Calculated properties

Crystal & Functional & Remark & log10 k_fwd (s⁻¹) at 200 °C & log10 k_fwd (s⁻¹) at 300 °C & log10 k_fwd (s⁻¹) at 400 °C & log10 kb (s⁻¹ per site, unit coverages) at 300 °C & log10 of the reaction probability per incident gas molecule at 300 °C \\
\hline
decomposition of SiF2I2* into SiF2I* and I* over the Mo/Si-terminated (110) facet of MoSi2 in its tetragonal phase & harmonic transition-state theory on optB88-vdW//rev-vdW-DF2 & the same calculation in rev-vdW-DF2 missed its lab check on barriers & 11.6 & 11.7 & 11.8 & 2.8 & 0.0 \\